Calculated properties

Calculations on HfZrTi$_2$O$_8$ (C222) with DFT-PBE yield an average distance from Zr to its 6 nearest neighbors of 2.083 Å.